DFT results

rubidium barium magnesium fluoride (Rb<sub>3</sub>BaMg<sub>2</sub>F<sub>9</sub>) (space group P-3m1) | DFT-r2SCAN | electron effective mass in the ab plane: 0.59 m₀ | electron m* (∥ c): 0.66 m₀
C<sub>16</sub>H<sub>10</sub>N<sub>4</sub>O<sub>2</sub> (space group P-1) | r²SCAN+rVV10 | conduction-band effective mass 19° off the ac-plane normal: 4.2 m₀ | electron m* at 17° relative to the a axis: 13 m₀ | electron effective mass in a direction tilted 6 degrees from the perpendicular to the ab plane: 17 m₀
CuRaSi<sub>2</sub>O<sub>6</sub> (space group I4/mmm) | DFT-r2SCAN | electron effective mass in the ab plane: 36 m₀
CsTlIn2Br8 (space group I-4) | r²SCAN+rVV10 | electron effective mass in the ab plane: 1.1 m₀ | electron m* (∥ c): 1.3 m₀
Fe<sub>3</sub>Sb<sub>2</sub>O<sub>4</sub>Br<sub>4</sub> (space group Cmce) | r²SCAN+U+rVV10 | m<sub>e</sub>* along a: 0.54 m₀ | electron m* (∥ c): 1.6 m₀ | electron effective mass along b: 9.1 m₀
AlI<sub>2</sub>Cl (space group Cm) | r²SCAN+rVV10 | electron effective mass along b: 0.18 m₀ | electron effective mass in a direction tilted 4 degrees from the c axis: 3.6 m₀ | electron effective mass m* along a direction tilted 4° from the reciprocal axis a*: 8.8 m₀
CaHgCdF6 (space group P42nm) | DFT-r2SCAN | electron effective mass in the ab plane: 0.59 m₀ | electron m* (∥ c): 0.57 m₀
C<sub>32</sub>H<sub>22</sub>F<sub>10</sub>N<sub>2</sub>O<sub>6</sub> (space group P-1) | r²SCAN+rVV10 | electron effective mass along a direction 27° from [110]: 13 m₀ | electron effective mass along a direction 6° from [10−1]: 33 m₀
bismuth titanium oxide (Bi<sub>2</sub>TiO<sub>5</sub>) (space group Cmc2<sub>1</sub>) | DFT-r2SCAN | electron effective mass along b: 0.46 m₀ | electron m* (∥ c): 0.57 m₀ | m<sub>e</sub>* along a: 0.88 m₀
NdBiI6 (space group C2, #5) | r²SCAN+rVV10 | electron effective mass along a direction 5° from [101]: 0.56 m₀ | electron effective mass along b: 1.8 m₀ | electron effective mass along a direction 3° from [10−1]: 2.6 m₀
CdBaOS (space group P6<sub>3</sub>mc) | DFT-r2SCAN | electron effective mass in the ab plane: 0.24 m₀ | electron m* (∥ c): 0.49 m₀
Mg<sub>3</sub>Si<sub>2</sub>As<sub>4</sub> (space group C2/c) | DFT-r2SCAN | electron effective mass along b: 0.17 m₀ | electron effective mass m* along a direction tilted 6° from the reciprocal axis a*: 0.31 m₀ | electron effective mass in a direction tilted 6 degrees from the c axis: 0.36 m₀
potassium sodium thallium chloride (K<sub>3</sub>NaTl<sub>2</sub>Cl<sub>6</sub>) (space group C2/m) | r²SCAN+rVV10 | electron m* at 3° relative to the a axis: 0.54 m₀ | electron effective mass along b: 0.55 m₀ | electron effective mass in a direction tilted 3 degrees from the perpendicular to the ab plane: 1.1 m₀
CsZnPdF6 (space group Imma, #74) | DFT-r2SCAN | electron m* (∥ c): 3.1 m₀ | m<sub>e</sub>* along a: 9.1 m₀
lithium mercury gallium sulfide (LiHg<sub>2</sub>GaS<sub>4</sub>) (space group I-42m) | DFT-r2SCAN | electron effective mass in the ab plane: 0.18 m₀ | electron m* (∥ c): 0.21 m₀
barium bismuth ruthenium oxide (Ba<sub>2</sub>BiRuO<sub>6</sub>) (space group P6<sub>3</sub>/mmc) | DFT-r2SCAN | electron effective mass in the ab plane: 6.2 m₀
Li<sub>6</sub>NiFeC<sub>2</sub>O<sub>14</sub>P<sub>2</sub> (space group Pm) | r²SCAN+U | m<sub>e</sub>* along a: 32 m₀
lithium thallium mercury fluoride (LiTlHgF<sub>4</sub>) (space group P2<sub>1</sub>/m) | r²SCAN+rVV10 | electron effective mass in a direction tilted 13 degrees from the c axis: 0.55 m₀ | electron effective mass along b: 0.92 m₀ | electron effective mass m* along a direction tilted 13° from the reciprocal axis a*: 0.97 m₀
PbIBr (space group P3m1) | r²SCAN+rVV10 | electron effective mass in the ab plane: 0.31 m₀ | electron m* (∥ c): 1.3 m₀
KSbCl<sub>6</sub> (space group C2/c) | r²SCAN+rVV10 | electron effective mass along b: 1.0 m₀ | electron effective mass in a direction tilted 15 degrees from the perpendicular to the ab plane: 1.1 m₀ | electron m* at 15° relative to the a axis: 1.6 m₀
lutetium molybdenum oxide (LuMoO<sub>4</sub>) (space group C2/c) | r²SCAN+U | electron effective mass in a direction tilted 20 degrees from the perpendicular to the ab plane: 0.79 m₀ | electron effective mass along b: 1.4 m₀ | electron m* at 20° relative to the a axis: 2.2 m₀
sodium strontium calcium chloride (Na<sub>2</sub>SrCaCl<sub>6</sub>) (space group R3) | r²SCAN+rVV10 | electron effective mass in the ab plane: 0.43 m₀ | electron m* (∥ c): 0.46 m₀
BaY4Si5O17 (space group P21/m) | DFT-r2SCAN | electron effective mass along a direction 6° from [101]: 0.50 m₀ | electron effective mass along b: 0.51 m₀ | electron effective mass along a direction 7° from [10−1]: 0.53 m₀
TiCs<sub>2</sub>OF<sub>4</sub> (space group Cmcm) | DFT-r2SCAN | m<sub>e</sub>* along a: 12 m₀ | electron m* (∥ c): 13 m₀